Calculated properties

| Crystal | Space group | Case | Theory | Remark | Result |
|---|---|---|---|---|---|
| Cs3Cr2Cl9 | P63/mmc | (10-11) surface, ending in Cl over Cs, from the bulk band edges | HSE06 | - | conduction band minimum below the vacuum level 3.2 eV |
| CdP2 | I4122 | - | r2SCAN with HSE06 band edges | - | p-type doping limit above the VBM 0.04 eV; n-type doping limit below the CBM -0.38 eV |
| MgSe₀.₈₈₉Te₀.₁₁₁ | F-43m, cubic | statistically disordered mixed crystal | r2SCAN+rVV10 | - | E_form -1.4 eV per atom |
| Bi1 N1 O4 | Pcca, orthorhombic | hole trapped by its own lattice distortion | r2SCAN+rVV10 | - | E_trap 0.80 eV; trap level above the valence band edge 1.80 eV; energy cost of the lattice distortion 1.00 eV; activation energy for hopping 0.13 eV |
| C1 N4 Si2 | Aea2, orthorhombic | N monovacancy (V_N), crystallographic site 8b, atomic coordinates (0.03, 0.09, 0.06) | DD-RSH-CAM | further charges may be stable | photoluminescence linewidth at 300 K for recombination of a valence-band hole with the defect in charge state 0 0.90 eV |
| C-type Y₂O₃ | - | Y-site Zn (Zn_Y) | HSE06 | some electrons of Zn_Y(-3) may be the host's own | transition level ε(−3/−1) measured from the VBM 5.34 eV; transition level ε(−3/−1) measured down from the CBM 0.32 eV |
| orthorhombic Ta₃N₅ | - | hole trapped by its own lattice distortion | r2SCAN | no self-trapped carrier was found | E_trap 0.00 eV |
| C7H6AgF3N4O3S | P21 | (101) surface, ending in H over F (out of CNHF), CNH (out of CNHF) and 2 C, from the bulk band edges | HSE06 | - | conduction band minimum below the vacuum level 1.4 eV |
| Cu2 Mg1 O4 | I4₁/a, tetragonal | O-site N (N_O) | HSE06 | - | transition level ε(0/+1) measured from the VBM 0.89 eV; transition level ε(0/+1) measured down from the CBM 1.23 eV |
| ordered Hg₀.₅Zn₀.₅Te(110) surface | Pmc2₁, orthorhombic | HgZnTe₂ termination above HgZnTe₂ | r2SCAN+rVV10 | - | mean of the two principal surface stresses (tension positive) 0.2 N/m |
| AuSn2Bi | Cmcm | - | r2SCAN+rVV10 | - | exfoliation energy per unit area 36.8 meV/Å²; exfoliation energy E_exf 71 meV/atom; monolayer DOS at EF 0.42 per eV per atom; monolayer WF 4.13 eV; layer thickness d (between outermost atomic centres) 11.66 angstrom |
| zinc-blende InAs | F-43m | I on As's site, in the growth that favours it most | r2SCAN+rVV10 with HSE06 band edges | further charges may be stable | formation energy at the VBM for charge state +2 0.05 eV; formation energy at the VBM for charge state +1 0.47 eV; formation energy at the VBM for charge state 0 0.89 eV |